r2SCAN+rVV10 predicts that a bilayer of WSSe (Se-W-S from the bottom) on WSSe (S-W-Se from the bottom) sliding from AbA BcB to AbA CaC stacking (stacking sequence read from the bottom up, capital letters denote anions) (remark: not checked against measurements) has a sliding barrier per area of 1.397 meV/Å², a peak interlayer shear stress of 376 MPa, a 2D elastic constant C11 of one layer of 145.4 N/m and a 2D elastic constant C12 of one layer of 30.0 N/m.